DFT results

AlCo2Ta2Sb in I-42d, #122 / r2SCAN+rVV10 / ΔHf: -0.34 eV atom⁻¹
Pd9TaTi6 in P4mm, #99 / r²SCAN / net magnetization: 0.00 μ_B/atom
RaB2O4 in R-3c / HSE06 / calculated energy band gap: 5.84 eV
CsNb4O10 in P21/c / r²SCAN / elongation of the Wulff polyhedron: 1.09 / equilibrium crystal shape (ECS) flatness: 3.91 / area fraction of the dominant facet family in the Wulff shape: 64 % / ⟨γ⟩_Wulff: 0.32 J m⁻² / energy of formation of a 5 nm nanocrystal: -2.756 eV atom⁻¹
AlCoNb in P4_122, #91 / r²SCAN / shear elastic modulus: 101 GPa / Young modulus: 254 GPa
chalcopyrite GaInAs2 / r²SCAN / calculated smallest direct gap: 0.42 eV / calculated fundamental gap including spin–orbit effects: 0.32 eV [observed: Ga0.5In0.5As (alloy): band gap = 0.8 eV (polycrystal, 100 K, direct, n = 5e16 to 2.5e18 cm-3, photoconductivity); Ga0.5In0.5As (alloy, F-43m): band gap = 0.75 eV]
SnSc5B8Sb in P3m1, #156 / r2SCAN+rVV10 / net magnetization: 0.00 μ_B/atom
CuPt2B(150) slab in Cmcm, #63 / r²SCAN / work function φ: 5.20 eV
Pt8Ag14F in P2/m / r²SCAN / shear elastic modulus: 40 GPa / Young modulus: 109 GPa
AlRu2Si2 in P4/mmm, #123 / r²SCAN / calculated energy band gap: 0.00 eV
Ca5Te3 in I4/mmm, #139 / r2SCAN+rVV10 (remark: the magnetic order is undecided) / net magnetization: 0.01 μ_B/atom
Ba9As2Se6 in Pnnm / r²SCAN / net magnetization: 0.00 μ_B/atom